Q: What does r²SCAN give for rock-salt LaAs in Fm-3m (-3.6% biaxial strain in the (001) plane)?
A: The strain energy Es is 49.10 meV per atom and the average in-plane normal stress (+ tensile, − compressive) is -7.958 GPa.

Task: estimate the GGA-PBEsol result for Cu3BiS3 in R-3, No. 148 ((0001)-plane biaxial strain: +1.6%).
Answer: strain energy Es 3.439 meV per atom and average in-plane normal stress (+ tensile, − compressive) 1.951 GPa

Task: estimate the SevenNet-l3i5 (machine-learned potential) result for Al3Zr2C4 in P63/mmc, No. 194 ((11-20)-plane biaxial strain: -1%).
Answer: strain energy Es 2.838 meV per atom and average in-plane normal stress (+ tensile, − compressive) -3.786 GPa

Task: estimate the PET-OMat-S (machine-learned potential) result for TaNbCN in P3m1 (-2.4% biaxial strain in the (11-20) plane).
Answer: strain energy Es 12.13 meV per atom and average in-plane normal stress (+ tensile, − compressive) -5.584 GPa

Task: estimate the PET-OMat-S (machine-learned potential) result for Al6CuAuHf4 in C2/m, No. 12 ((001)-plane biaxial strain: +1%).
Answer: strain energy Es 2.748 meV per atom and average in-plane normal stress (+ tensile, − compressive) 2.537 GPa

Task: estimate the PET-OMAD-S (machine-learned potential) result for WVSi4 in Cmmm, No. 65 (-1% uniaxial deformation along [100]).
Answer: strain energy Es 1.627 meV per atom and uniaxial tensile stress (negative in compression) -4.042 GPa

Q: What does GGA-PBE give for Ga2InYO6 in R3, No. 146 ((10-10)-plane biaxial strain: +3%)?
A: The strain energy Es is 14.41 meV per atom and the average in-plane normal stress (+ tensile, − compressive) is 6.245 GPa.

Q: What does GGA-PBEsol give for BaSrHfTiO6 in F-43m (-0.75% biaxial strain in the (001) plane)?
A: The strain energy Es is 1.964 meV per atom and the average in-plane normal stress (+ tensile, − compressive) is -3.000 GPa.

Q: What does SevenNet-l3i5 (machine-learned potential) give for Ga2LuAlO6 in R3 (+2% uniaxial strain along [0001])?
A: The strain energy Es is 2.858 meV per atom and the uniaxial tensile stress (negative in compression) is 4.403 GPa.

Task: estimate the LDA result for WS2 in P63/mmc (+4.5% uniaxial strain along [1-100], other dimensions held).
Answer: strain energy Es 26.16 meV per atom and uniaxial tensile stress (negative in compression) 10.55 GPa

Q: What does optB86b-vdW give for PbSnGe2 in P-4m2, No. 115 ((110)-plane biaxial strain: -1.5%)?
A: The strain energy Es is 2.626 meV per atom and the average in-plane normal stress (+ tensile, − compressive) is -0.941 GPa.

Task: estimate the PET-OMat-S (machine-learned potential) result for NiTi7Si8 in Pm, No. 6 ((001)-plane biaxial strain: -2.25%, cell clamped out of plane).
Answer: strain energy Es 16.41 meV per atom and average in-plane normal stress (+ tensile, − compressive) -8.429 GPa

Q: What does MACE-MPA-0 (machine-learned potential) give for Al3SbAs2 in P3m1, No. 156 ((0001)-plane biaxial strain: -4.5%)?
A: The strain energy Es is 44.24 meV per atom and the average in-plane normal stress (+ tensile, − compressive) is -6.454 GPa.

Q: What does MACE-MPA-0 (machine-learned potential) give for Be2LiSiGe in P4/nmm, No. 129 ((001)-plane biaxial strain: -1.5%)?
A: The strain energy Es is 2.392 meV per atom and the average in-plane normal stress (+ tensile, − compressive) is -1.830 GPa.

Q: What does PET-MAD-S 1.6 (machine-learned potential) give for Zn2CaSb2 in P-3m1, No. 164 ((0001)-plane biaxial strain: +3%)?
A: The strain energy Es is 13.93 meV per atom and the average in-plane normal stress (+ tensile, − compressive) is 2.768 GPa.

Q: What does SevenNet-0+D3(BJ) (machine-learned potential) give for hexagonal Gd2O3 in P-3m1 (+1.6% uniaxial strain along [0001])?
A: The strain energy Es is 1.259 meV per atom and the uniaxial tensile stress (negative in compression) is 1.835 GPa.